DFT results

r2SCAN+D4 gives In substituting for Se in SeO2 [P212121] (1 in 8) a calculated max. energy gap near EF of 2.335 eV and a calculated energy of the lowest unoccupied state relative to the highest occupied state of 0.648 eV.

PBEsol gives Au substituting for Cu in delafossite YCuO2 [R-3m] (1 in 7) a calculated max. energy gap near EF of 2.562 eV and a calculated energy of the lowest unoccupied state relative to the highest occupied state of 2.562 eV. In experiments on undoped YCuO2 (phase not stated), the optical gap is 3.5 eV.

TASK gives the neutral point defect Ti_Ru in cubic TiRuAl2 [F-43m] (32 atoms per supercell) (remark: doubtful: the moment doesn't fit the electron count, so bands are partly filled on this k-mesh) a calculated max. energy gap near EF of 0.331 eV and a calculated energy of the lowest unoccupied state relative to the highest occupied state of 0.000 eV.

HSE06 predicts that V substituting for Cr in ScAgH4Cr2O10 [P-1] (1 in 6) (remark: doubtful: the cell isn't fully relaxed) has a calculated max. energy gap near EF of 1.615 eV, a calculated energy of the lowest unoccupied state relative to the highest occupied state of 1.515 eV, a cell spin magnetic moment of 1 μB and a maximum spin magnetic moment on a single atom of 0.527 μB.